First-principles data

LiSbS (space group P2₁/m, #11)
functional: rev-vdW-DF2
Voigt–Reuss–Hill shear modulus: 19.58 GPa
polycrystalline Young's modulus (Hill): 48.42 GPa
Poisson's ratio (Hill): 0.236
longitudinal wave velocity of the polycrystalline aggregate: 3.841 km/s
shear sound speed (polycrystalline): 2.257 km/s
elastic Debye temperature θD: 261.4 K

Nb₅Fe₄Au (space group P4/mmm, #123)
functional: MACE-MPA-0 (machine-learned potential)
K0: 175 GPa

YTiZrIr₂ (space group I4̄m2, #119)
functional: PBEsol
C33: 224.1 GPa
C44: 26.11 GPa
Poisson's ratio (Hill): 0.395
longitudinal wave velocity of the polycrystalline aggregate: 4.392 km/s
shear sound speed (polycrystalline): 1.828 km/s
elastic Debye temperature θD: 226.1 K

Co₆Cu (space group C2/m, #12)
functional: r2SCAN
length of lattice vector a: 8.267 Å
b: 2.487 Å
c: 7.466 Å
D_calc: 9.073 g/cm3
nearest-neighbor distance averaged over all atoms: 2.466 Å
angle β between the conventional lattice vectors a and c: 95.76 deg